| Compound | Space group | Method | Remark | Energy of mixing from CaF2 and MgF2 in the Fm-3m structure [meV/atom] |
|---|---|---|---|---|
| tetragonal calcium magnesium fluoride (CaMgF4) | P4/mmm | AM05 | doubtful: the cell and its end members may not have kept one structure | 42.24 |
| Ca3MgF8 | Pm-3m | WC | doubtful: it includes the strain energy of another functional's geometry | 26.83 |
| cubic calcium magnesium fluoride (CaMg3F8) | Pm-3m | DFT-PBEsol | doubtful: the cell and its end members may not have kept one structure | 34.09 |